amorphous HfO2 surface bearing 6.7 OH groups per nm², reaction O-H* + HfCp(OMe)3 → O-Hf(C5H5)(OMe)2* + MeOH (HfCp(OMe)3 = (cyclopentadienyl)trimethoxohafnium) at a full inhibitor layer of aniline (bound by aniline + OH* → C6H6N* + H2O; 4.2 per nm²), 1.19 nm² surface unit cell, gas-phase pressure of 10 Pa by transition-state theory on ωB97M-V//r²SCAN+rVV10 (remark: not checked against measurements; a surface atom is drawn up, over an unknown barrier; an unconfirmed saddle; one patch of a glass that a learned potential made; with estimated vibrations) -> base-10 logarithm of the per-site net rate in s⁻¹ at 150 °C, assuming no competing reactions -26.3, base-10 logarithm of the per-site net rate in s⁻¹ at 250 °C, assuming no competing reactions -22.7, base-10 logarithm of the per-site net rate in s⁻¹ at 350 °C, assuming no competing reactions -20.2